First-principles data

- AlMnSi [Pnma]: PET-OMat-S (machine-learned potential) isotropic shear modulus μ (Hill approximation) 131.9 GPa, Hill-averaged Young's modulus 319.2 GPa, ν_H 0.210, longitudinal wave velocity of the polycrystalline aggregate 8.464 km s⁻¹, polycrystalline shear wave velocity 5.129 km s⁻¹, Debye temperature from elastic wave velocities 734.2 K